| compound | symmetry | system | expt. | theory | result |
|---|---|---|---|---|---|
| Os2TaAl | Fm-3m | - | - | r2SCAN+rVV10 | ΔH_f -0.6 eV/atom |
| Ti3PbO7 | No. 11 | - | - | r²SCAN | r2SCAN-calculated ε_inf 5.88 |
| Os3GaAlGe3 | P-4 | - | - | r²SCAN | ΔH_f -0.2 eV/atom |
| Ca3Sb2 | No. 62 | temperature: 300 | - | Boltzmann equation in r2SCAN | average lattice thermal conductivity at 300 K from the Boltzmann transport equation with r2SCAN 1.70 W m⁻¹ K⁻¹; κ_lat along the lowest-conductivity axis (T = 300 K, BTE, r²SCAN) 1.36 W m⁻¹ K⁻¹; κ_ph anisotropy ratio (max/min, 300 K, r2SCAN-BTE) 1.53; r2SCAN Boltzmann-equation mean phonon linewidth relative to frequency at 300 K 1.95 %; fraction of the phonon thermal conductivity carried by interband tunneling at 300 K (r2SCAN BTE) 11.49 % |
| Mg2Si2C2O3 | No. 164 | temperature: 300, grain: 20 | - | r²SCAN | phonon thermal conductivity along the c axis at 300 K from r2SCAN Boltzmann transport calculations 27.61 W m⁻¹ K⁻¹ |
| In9Ag2Eu3 | No. 71 | - | - | r²SCAN | crystal density 7.93 g/cc; ΔE vs. competing phases -2 meV per atom; cohesive energy (E_coh) 2.87 eV/atom; total DOS at the Fermi energy 0.29 per eV per atom |
| famatinite-type AlGa3As4 | - | - | Ga0.75Al0.25As (alloy, F-43m): band gap = 1.81 eV (film, 300 K, direct, reflectivity) | HSEsol | theoretical E_g (direct) 1.75 eV; theoretical band-gap energy (incl. SOC) 1.64 eV; crystal density 4.98 g/cc; ΔE vs. competing phases 3 meV per atom |
| Be4Ac3NdO10 | No. 1 | - | - | r²SCAN | shear modulus 78 GPa; E-modulus 198 GPa |